Compound	Space group	Case	Method	Result
cubic ordered Cd0.25Zn0.75Se	P-43m	As dopant on a Se site	the study of a defect (r2SCAN, against HSE06's band edges, with one trapped carrier's self-interaction removed)	defect's formation energy in mid-gap, under the growth that favours it 0.72 eV
indium phosphide	-	C in an interstitial position	the study of a defect (r2SCAN, against HSE06's band edges)	defect's formation energy in mid-gap, under the growth that favours it 4.82 eV
aluminum nitride	-	Si dopant on a N site	the study of a defect (r2SCAN, against HSE06's band edges)	defect's formation energy in mid-gap, under the growth that favours it 6.01 eV; peak of the defect's emission 2.38 eV; defect's classical barrier to capture 2.11 eV